monoclinic hafnium dioxide, Ru-on-Hf substitution (Ru_Hf), charge +1, spin 3/2, about C1 symmetry, nucleus: O with 1 Ru at 2.06 Å and 3 Hf at 2.20 to 2.43 Å, 2.06 Å from the atom with the most spin
functional: r²SCAN on HSE06 geometries
remark: in a test radical the isotropic part was over 25% off the all-electron value
isotropic ¹⁷O hyperfine coupling a: -6.57 MHz
axial ¹⁷O hyperfine coupling b (A∥ = a + 2b): 3.13 MHz

a free-standing (110) film of 5 cation layers cut from monoclinic (P21/c) Hf0.5Zr0.5O2, Hf and Zr in alternate planes, bare
functional: one-shot HSE06 on r²SCAN+rVV10 orbitals and geometries
remark: not checked against measurements
surface energy (mean of both faces): 1.65 J/m²
energy relative to the bulk monoclinic (P21/c) phase: 786.5 meV per cation
energy of the crystal that it was cut from relative to the bulk monoclinic (P21/c) phase: 0.1 meV per cation

amorphous oxide with a metal composition of In:Ga:Zn = 3:1:2, In atom (bonded to 5 O; 3.32 Å from the defect) at an O vacancy holding two H (charge 0; as two H on metals; the missing O was bonded to 2 In and 1 Ga; nearest metals In at 1.8 Å, Ga at 2.1 Å, In at 2.4 Å, Ga at 3.1 Å and Zn at 3.4 Å)
functional: LAK on r²SCAN geometries
remark: such values missed their lab check, which had only other elements; a learned potential made the glass; includes a lasting rearrangement of the glass
quadrupole coupling C_Q of ¹¹⁵In: -120 MHz

the reaction Mo((CH3)3CN)(N(CH3)2)2* → Mo(N(CH3)2)2* + (CH3)3CN* on Mo(111)
functional: harmonic transition-state theory on RPBE//rev-vdW-DF2
remark: a lower minimum than the products' lies just after the saddle
log10 of the backward rate constant in s⁻¹ (300 °C, per site at unit coverages): 10.3

gas-phase dissociative electron attachment e⁻ + SiMeI3 → SiMeI2⁻ + I
functional: r²SCAN-D4//ωB97X-D3(BJ)
remark: not checked against measurements
thermochemical threshold energy at 0 K: 0.53 eV

gaseous Al(OSiH3), name: (siloxo)aluminium
functional: binary-encounter-Bethe (BEB) theory on Hartree-Fock orbitals with an ωB97M-V threshold
remark: not checked against measurements
total electron-impact ionization cross section at 10 eV: 0.223 Å²
total electron-impact ionization cross section at 12 eV: 0.778 Å²
total electron-impact ionization cross section at 15 eV: 1.94 Å²
total electron-impact ionization cross section at 20 eV: 3.99 Å²
total electron-impact ionization cross section at 30 eV: 6.61 Å²
total electron-impact ionization cross section at 50 eV: 8.31 Å²

lutetium-doped wurtzite GaN (16.7% of cation sites), (0001) layer biaxially strained by +1%, one Ga40Lu8N48 quasirandom cell, no configurational averaging
functional: GGA-PBEsol
remark: the same calculation in r2SCAN+rVV10 missed its lab check
optical permittivity perpendicular to c: 6.20
optical permittivity along c: 6.34

Hf(HN(CH3)2)(N(CH3)2)3(NH2) adsorbed on Hf/N-terminated HfN(100)
functional: r²SCAN+rVV10//rev-vdW-DF2
remark: the same calculation in rev-vdW-DF2 missed its lab check; the program warned about an electronic state
formation energy (against Hf(s), CH4(g), NH3(g) and H2(g)): 1.25 eV

germanium-doped ZrO2 in the polar Pca2_1 phase, Ge on 6.25% of cation sites, ε_xx = ε_yy = -1% referred to the polar phase's (111) plane, this phase's own lowest-energy orientation, one SQS realization, Zr30Ge2O64
functional: GGA-PBEsol
remark: not checked against measurements
calculated band gap (counting any defect levels): 3.67 eV

Al-doped anatase TiO2 with 2 Al substituting for Ti and 1 oxygen vacancy per 8 formula units, single quasirandom supercell with P-1 symmetry at zero stress
functional: r²SCAN+rVV10
remark: not checked against measurements; the anatase cell is partly reconstructed
share of O in the valence band edge: 0.95
share of Ti in the conduction band edge: 0.97

gaseous RhCl(CO)2⁻, doublet, anion of: dicarbonylchlororhodium
functional: ωB97X-D3(BJ)
Hirshfeld charge on the Rh atom: 0.04 e
Hirshfeld charge on the Cl atom: -0.52 e
Hirshfeld charge on each carbonyl ligand: -0.25 e
Hirshfeld spin population on the Rh atom: 0.62
Hirshfeld spin population on the Cl atom: 0.07
Hirshfeld spin population on each carbonyl ligand: 0.15

O diffusion along the (11-21)[1-100] symmetric tilt grain boundary in hcp Ru
functional: RPBE
remark: the same calculation in r2SCAN missed its lab check
segregation energy from its most stable site in bulk Ru (negative if bound): -0.57 eV

BuOH adsorbed on hydroxylated anatase TiO2(001), with 4.7 terminal OH per nm², coverage 0.78 per nm², intact
functional: ωB97M-V//r²SCAN+rVV10
remark: not checked against measurements; the real surface's reconstruction is left out
adsorption energy (negative if bound): -1.06 eV

W(110) (clean surface), reaction HfI4 → HfI3* + I* at a full inhibitor layer of acetic acid (bound by AcOH → C2H3O2* + ½ H2; 7.4 per nm²), less one molecule per cell,, surface cell area 1.48 nm²
functional: r²SCAN+rVV10
remark: the inhibitors move aside, over an unknown barrier
reacting Hf-I distance at the transition state: 4.11 Å
reacting I-W distance at the transition state: 2.79 Å

amorphous oxide with a metal composition of In:Ga:Zn = 3:1:1, O atom (of a hydroxyl; neighbours In at 2.20 Å (which has 6 O), In at 2.24 Å (6 O); H at 0.970 Å; 0.97 Å from the defect) at interstitial H (charge -1; as a hydroxyl; nearest metals In at 2.6 Å, In at 2.6 Å, In at 3.2 Å, Ga at 3.3 Å and Zn at 3.7 Å)
functional: r²SCAN
remark: not checked against measurements; a learned potential made the glass; metals trap two of the electrons, and in HSE06 such forms are almost never as stable as charge +1; without the cell's charged background, about 0.2 eV higher per unit of positive charge; with the core hole its sign may differ
initial-state O 1s binding-energy shift (relative to its element's mean in the defect-free film): 0.73 eV
initial-state O 1s binding-energy shift (relative to the same atom without the defect): 1.12 eV

system of two uncharged Ca atoms in free space, head-on approach along the lowest potential curve found, at the stated c.m. energy
functional: scalar-relativistic PBE0
remark: not checked against measurements
distance of closest approach (at 1 eV): 2.792 Å
distance of closest approach (at 3 eV): 2.164 Å
distance of closest approach (at 10 eV): 1.671 Å
distance of closest approach (at 30 eV): 1.326 Å
distance of closest approach (at 100 eV): 0.975 Å
distance of closest approach (at 300 eV): 0.724 Å